Computed values

Crystal & Case & Theory & Remark & E$_b$(H) referenced to H interstitial 5.8 Å inside a-InGaZn$_4$O$_7$, bound > 0, E$_F$ = midgap of a-InGaZn$_4$O$_7$ [eV] \\
\hline
an O vacancy with added H near the interface of amorphous HfO2 on amorphous InGaZn4O7 & 2.7 Å into the amorphous InGaZn4O7 from interface 1 & r²SCAN & one site in one model; includes a wider rearrangement of the stack; a lower structure may be missing; the passivant doesn't stay bonded at the defect; binding against interstitial H probably comes from the glass's unlike sites, not an attraction; not checked against measurements & 0.33 \\